Calculations on cubic WRbO$_{3}$ (No. 221) with r²SCAN+rVV10 yield an atomic volume of 12 Å3/atom.

Calculations on tetragonal Al$_{2}$Be$_{3}$P$_{4}$ (No. 121) with r2SCAN meta-GGA yield an incompressibility of 93 GPa.

With r2SCAN meta-GGA, we obtain for a (001) slab of monoclinic Zr$_{4}$GaC$_{2}$S$_{4}$ (No. 10) a surface energy γ of 0.2 J/m^2.

Calculations on orthorhombic AlPd$_{2}$O$_{6}$ (No. 65) with r2SCAN meta-GGA yield a calculated VBM–CBM gap of 0.0 eV.

With r²SCAN+rVV10, we obtain for tetragonal KSiTe$_{2}$ (No. 114) a total magnetic moment per atom of 0.0 μ_B/atom.

With r2SCAN meta-GGA, we obtain for the (100) surface of MgSb2O4 (P42/mbc) a surface energy γ of 0.5 J/m^2.

With r²SCAN+rVV10, we obtain for monoclinic Y$_{3}$O$_{7}$ (No. 8) an enthalpy of formation of -2.9 eV per atom.

Calculations on monoclinic Nb$_{2}$O$_{9}$C$_{2}$ (No. 12) with HSEsol yield an enthalpy of formation of -2.1 eV per atom.

Calculations on triclinic Be$_{3}$Zn$_{4}$H$_{4}$Te$_{5}$ (No. 1) with G0W0 with spin-orbit coupling yield a calculated VBM–CBM gap of 2.9 eV.

Calculations on NaHgVO4 (Imma) (compare: mixture) with RPBE against the same mixture relaxed again yield an E$_{RPBE}$(compound) − E$_{RPBE}$(competing-phase mixture) of 96 meV atom⁻¹.

With r2SCAN meta-GGA, we obtain for tetragonal Mo$_{5}$Ti$_{15}$N$_{19}$ (No. 83) a ρ of 6.38 g cm⁻³, a decomposition energy ΔE$_{d}$ (compound minus competing phases) of 46 meV atom⁻¹, an atomisation energy per atom of 6.42 eV per atom and a N(E$_{F}$) of 0.39 per eV per atom.

With r²SCANh, we obtain for triclinic TaTi$_{7}$Mg$_{31}$CuN$_{32}$ (No. 1) a total magnetic moment per atom of 0.0 μ_B/atom.